Computed values

Crystal & Case & Theory & Remark & Result \\
\hline
α-cristobalite SiO$_{2}$(101) with OSi(CH3)3 and OH surface densities of 2.4 and 2.4 nm⁻², respectively & band of the antisymmetric C-H stretch of CH3 bonded to Si (6 modes per cell) at the reacting site before the step O-H* + HfCl4 → O-HfCl3* + HCl, cell covering 1.6 square nanometres & DFT (PBEsol) & not checked against measurements; one of several forms of this termination; rough, from few k-points & IR band intensity per simulation cell (sum over both field directions parallel to the surface) 26 km/mol \\
otherwise H-covered Si(001)-2×1 & band of the antisymmetric deformation of SiH3 bonded to Si (2 modes per cell) at the reacting site after the step Si2H6(g) → SiH3* + SiH3* (at the two atoms of one dimer (bare Si and bare C)), 2.4 nm² cell & DFT (PBEsol) & not checked against measurements; the product may have lower forms; rough, from few k-points & IR band intensity per simulation cell (sum over both field directions parallel to the surface) 140 km/mol \\
β-Si$_{3}$N$_{4}$(10$\bar{1}$0) (NH$_{2}$: 4.5 nm⁻², NH: 4.5 nm⁻²) & band of the symmetric C-H stretch of CH3 bonded to N (the lower in wavenumber of 2 such; one mode per cell) at the reacting site after the step N-H* + Hf(NMe2)4 → N-Hf(NMe2)3* + HNMe2, cell covering 1.3 square nanometres & DFT (PBEsol) & not checked against measurements; the product may have lower forms; rough, from few k-points & IR band intensity per simulation cell (sum over both field directions parallel to the surface) 380 km/mol \\
amorphous InGaZnO4 with 6.9 OH per nm² & band of the antisymmetric Si-C stretch of CH3 bonded to Si (mixed with the rock of CH3 bonded to Si; skeletal bend at Si bonded to two C, N and O; one mode per cell) at the reacting site before the step O-H* + O-SiMe2(NMe2)* → (O)2SiMe2* + HNMe2 (earlier: SiMe2(NMe2)2 binds at O-H and loses NMe2 as HNMe2), 1.2 nm² cell & rev-vdW-DF2 & not checked against measurements; one small patch, and a learned potential made the glass & out-of-plane IR intensity per cell 45 km/mol \\
bare (0001)-oriented Ru & band of the torsion of CH3 bonded to three Ru (one mode per cell) at the reacting site after the step OMe* → O* + CH3* (earlier: OMe is adsorbed alone), cell covering 1.0 square nanometres & rev-vdW-DF2 & not checked against measurements; the product may have lower forms & out-of-plane IR intensity per cell 0.0 km/mol \\
hydroxylated m-HfO$_{2}$($\bar{1}$11) surface (OH coverage: 2.3 nm⁻² terminal, 2.3 nm⁻² bridging) & band of the Si-H stretch of SiH bonded to Hf and two O (one mode per cell) at the reacting site after the step O-H* + SiH3(NSi2H6) → O-SiH3* + disilazane, cell covering 1.3 square nanometres & DFT (PBEsol) & not checked against measurements; the product may have lower forms & out-of-plane IR intensity per cell 45 km/mol \\